Calculations on tetragonal CuGe₃Ni₄Y₂ in P4̄m2 with r2SCAN meta-GGA yield an average Bader charge of Y of 1.77 e, an average Bader charge of Ni of -0.49 e, an average Bader charge of Cu of -0.22 e and an average Bader charge of Ge of -0.45 e.

With r2SCAN meta-GGA, we obtain for Zr6NiAl2 in P-62m a Re(ε) at 633 nm of -0.20 and an imaginary part of the dielectric constant at a wavelength of 633 nm of 26.

With r2SCAN meta-GGA, we obtain for CaRhGaGe2 in I-4m2 a reflectivity at 450 nm of 50 %, a reflectivity at 550 nm of 49 %, a reflectivity at 633 nm of 50 % and a reflectivity at 650 nm of 51 %.

With r2SCAN meta-GGA, we obtain for orthorhombic Ca₃Sn₂Sr in Pmc2₁ an electron m* (∥ a) of 0.12 m0, an effective electron mass in the b direction of 0.65 m0 and a m_e* along c of 0.71 m0.